DFT results

With hybrid DFT (HSE06), we obtain for substitutional Sr on the Zr site (SrZr) in monoclinic zirconia [P21/c, No. 14] (charge -1, spin 1/2, about C1 symmetry, nucleus: Zr with 7 O at 2.03 to 2.44 Å, 2.04 Å from the atom with the most spin) (remark: this charge is never the stable one) an e²qQ/h (⁹¹Zr) of 28.6 MHz, a η of 0.47, a spin density integrated over the atom's Voronoi cell of -0.018 electrons, a l = 0 projected spin population in the atom's PAW sphere of -0.003 electrons, an atomic p spin population ρp (PAW sphere) of -0.001 electrons and an integrated d spin density inside the atomic PAW sphere of -0.013 electrons.